First-principles data

## O₅Sb₂Si in C2/c, bands: hse06, direction: fastest, kelvin: 600, field: 100, length: 50, height: 0.7
ensemble Monte Carlo (on r2SCAN's valleys corrected by HSE06, with an input set by hand) results
remark: with an input chosen by hand
mean electron velocity over the first 50 nm of travel (E = 100 kV/cm, T = 600 K): 0.17 10⁷ cm/s
longitudinal electron mobility (∥ E, Monte Carlo, 600 K): 18 cm²/Vs